Calculated properties

| crystal | symmetry | system | functional | remark | result | measured |
|---|---|---|---|---|---|---|
| Al4SiC4 | I-42m | (110) surface | r2SCAN | may be polar | surface energy 2.1 J/m² | - |
| cobalt sesquioxide | C2/m | - | r2SCAN+U+rVV10 | - | largest atomic moment 2.71 μB; magnetisation 0.00 T; lead of parallel spins over the best other order -134 meV per magnetic atom | - |
| Cs3SiF7 | P4/mbm | - | r2SCAN | - | formation energy -3.3 eV per atom | - |
| Pt | Fm-3m | - | LDA | - | density 21.95 g/cm³; energy above competing phases 0 meV/atom; states at Fermi level 1.88 per eV per atom | density = 21.45 g/cm³ (pure) |
| Mg6ZnAlSbTe7 | Pm | carriers: holes | HSE06 with spin-orbit coupling where it matters, at 300 K | - | density-of-states mass of the holes in HSE06 0.83 mₑ | - |
| Li2CdSiTe4 | Pmn2_1 | (010) surface | r2SCAN+rVV10 | - | surface energy 0.3 J/m² | - |
| Sr4CuSbTe3 | P6_3/mmc | - | DD-r2SCANH with spin-orbit coupling | - | excess of the least direct gap over the band gap by DD-r2SCANH 0.76 eV | - |
| LiAl5Sb5I | R3m | - | HSE06 | - | calculated least direct gap 1.53 eV | - |
| LiWO2 | P-1 | - | r2SCAN | - | density 9.96 g/cm³; energy above competing phases 164 meV/atom; cohesive energy 5.76 eV/atom | - |
| CuAl5O8 | F-43m | - | r2SCAN | - | volume 9 Å³ per atom | - |
| Al2WO6 | P4_2/mnm | - | HSE06 | - | bulk modulus in HSE06 241 GPa; shear modulus in HSE06 146 GPa; Young's modulus in HSE06 364 GPa | - |
| thallium monosulfide | C2/c | - | r2SCAN+rVV10 | - | mean surface energy of the equilibrium shape 0.38 J/m²; share of the equilibrium shape on its main form of face 26 %; flatness of the equilibrium shape 1.47; elongation of the equilibrium shape 1.01; sphericity of the equilibrium shape 0.92; formation energy of a 5 nm particle -0.234 eV per atom | - |